With LDA, we obtain for hexagonal AgCu6In in P-6m2, hexagonal a ΔE_f of 0.06 eV/atom.
With r2SCAN, we obtain for AgCuHgSnS4 in I-4 (remark: without LO-TO splitting) a highest phonon wavenumber at q = 0 (without LO–TO splitting) of 334 cm^-1.
Calculations on orthorhombic OsP4 (osmium tetraphosphide) in C2221, orthorhombic with SevenNet-0 (machine-learned potential) yield a V/N of 15.8 A^3/atom.
Calculations on chalcopyrite MgSnP2 (uniaxial strain ∥ [110]: +3.6%) with r2SCAN+D3(BJ)-ATM yield a calculated E_g^dir of 1.691 eV.
Calculations on tetragonal La2CdCu in P4/mmm, tetragonal with HSE06 yield a V/N of 27.6 A^3/atom.
With HSE06, we obtain for rhombohedral SrZrN2 in R-3m, rhombohedral (+3.6% equibiaxial strain in (0001)) a calculated E_g^dir of 1.713 eV, a strain-induced change in total energy of 42.43 meV atom⁻¹ and a mean in-plane stress σ_∥ (positive = tensile) of 12.43 GPa.
Calculations on HfSc2Mn3Ge3 in Amm2 with HSE06 yield a magnetization M of 1.19 μB per atom.
With r2SCAN, we obtain for tetragonal LaCuZnGa2 in I-4m2, tetragonal a phonon-limited in-plane resistivity ρ_ab at 300 K of 17.30 uOhm cm, a ρ_ph(300 K) along c of 14.20 uOhm cm, an e-ph coupling constant of 0.412 and an electron mean free path λ (300 K) of 8.745 nm.
With r2SCAN, we obtain for hexagonal CdGa in P-6m2, hexagonal a bulk resistivity × MFP, c direction of 8.989 10⁻¹⁶ Ω m².
With r2SCAN, we obtain for monoclinic Co3PdNi8 in C2/m, monoclinic an electronic DOS in a window of about ±0.4 eV centered on the Fermi energy of 0.991 states/eV per atom, a DOS spin polarization near E_F of -72.72 %, a highest phonon frequency at q = 0 for the cell used in the calculation of 302.1 cm^-1, a largest single-site spin moment (m_max) of 2.029 μB and a ΔH_mix relative to CoNi2 (I4/mmm) and PdNi2 (I4/mmm) of 25.43 meV atom⁻¹.
Calculations on cubic Al3InAs4 in P-43m, cubic (pressurized to 1.5 GPa) with r2SCAN yield an a of 5.741 angstrom, a volumetric mass density of 4.348 g/cm^3, an average nearest-neighbor distance ⟨d_NN⟩ of 2.470 angstrom, a shortest bond length from Al to its first coordination sphere of 2.453 angstrom, a maximum first-shell Al–neighbour separation r_max of 2.453 angstrom and a relative volume change of -1.998 %.
With r2SCAN, we obtain for B3PAsSb in P3m1 (-0.8% uniaxial strain along [0001]) an a of 3.445 angstrom, a length of lattice vector c of 8.391 angstrom, a volumetric mass density of 5.008 g/cm^3, an average nearest-neighbor distance ⟨d_NN⟩ of 2.041 angstrom, a shortest bond length from Sb to its first coordination sphere of 2.167 angstrom and a maximum first-shell Sb–neighbour separation r_max of 2.267 angstrom.